Calculated properties

TASK gives O_i near the a-Al2O3/a-SiO2 interface (2.0 Å into the amorphous Al2O3 from interface 1, bonded to 3 Al at charge +2, bonded to 4 Al at charge -2) (remark: one site in one model; the glass itself may hold the carrier; includes a wider rearrangement of the stack; the defect moves or rebonds away from this site; not converged with the cell's size; an unsure charge correction; the same calculation in HSE06 missed its lab check) an E(+1/-2) − EV, with EV of amorphous Al2O3 of 0.08 eV.